DFT results

the study of a defect in DD-RSH-CAM (with r2SCAN's lattice and size correction) predicts that a magnesium atom occupying a gallium lattice site in monoclinic gallia has a defect's donor level by DD-RSH-CAM, below the conduction-band bottom of 4.42 eV, a defect's acceptor level by DD-RSH-CAM, above the valence-band top of 2.20 eV and a defect's deepest level by DD-RSH-CAM, from the nearer band edge of 2.20 eV.
the study of a defect in DD-RSH-CAM (with r2SCAN's lattice and size correction) gives a helium atom occupying a zinc lattice site in ordered ZnSe0.25S0.75 (#160) a defect's donor level by DD-RSH-CAM, below the conduction-band bottom of 2.63 eV, a defect's acceptor level by DD-RSH-CAM, above the valence-band top of 0.79 eV and a defect's deepest level by DD-RSH-CAM, from the nearer band edge of 1.45 eV.
the study of a defect in DD-RSH-CAM (with r2SCAN+rVV10's lattice and size correction) gives a germanium-on-mercury antisite defect in Ag2HgGeTeS3 (#8) a defect's donor level by DD-RSH-CAM, below the conduction-band bottom of 0.64 eV and a defect's deepest level by DD-RSH-CAM, from the nearer band edge of 0.44 eV.
the study of a defect in DD-RSH-CAM (with r2SCAN+rVV10's lattice and size correction) predicts that an oxygen interstitial defect in 2H-tin(IV) sulfide has a defect's donor level by DD-RSH-CAM, below the conduction-band bottom of 1.77 eV and a defect's deepest level by DD-RSH-CAM, from the nearer band edge of 1.01 eV.
the study of a defect in DD-RSH-CAM (with r2SCAN's lattice and size correction) gives a fluorine interstitial defect in Al2SnO4 (#40) a defect's donor level by DD-RSH-CAM, below the conduction-band bottom of 3.38 eV, a defect's acceptor level by DD-RSH-CAM, above the valence-band top of 2.46 eV and a defect's deepest level by DD-RSH-CAM, from the nearer band edge of 2.46 eV.
the study of a defect in DD-RSH-CAM (with r2SCAN's lattice and size correction) predicts that interstitial C in alpha-ZnP2 (P43212) has a defect's donor level by DD-RSH-CAM, below the conduction-band bottom of 1.38 eV, a defect's acceptor level by DD-RSH-CAM, above the valence-band top of 1.81 eV and a defect's deepest level by DD-RSH-CAM, from the nearer band edge of 0.80 eV.
the study of a defect in DD-RSH-CAM (with r2SCAN's lattice and size correction) predicts that V on Y's site in tetragonal YOF (P4/nmm) has a defect's donor level by DD-RSH-CAM, below the conduction-band bottom of 5.94 eV, a defect's acceptor level by DD-RSH-CAM, above the valence-band top of 5.43 eV and a defect's deepest level by DD-RSH-CAM, from the nearer band edge of 3.09 eV.